r2SCAN meta-GGA run on cubic LuNi2Sc [Fm-3m] finished: average volume per atom = 16.6 Å3/atom
r2SCAN meta-GGA run on orthorhombic Hf4O13Ta2 [Ima2] finished: average volume per atom = 10.6 Å3/atom
r2SCAN+U+rVV10 run on tetragonal Cs2F5Mn [P4/mmm] finished: average volume per atom = 21.0 Å3/atom
HSE06 hybrid DFT run on tetragonal Cl2MgO2Pb2 [I4/mmm] finished: average volume per atom = 19.1 Å3/atom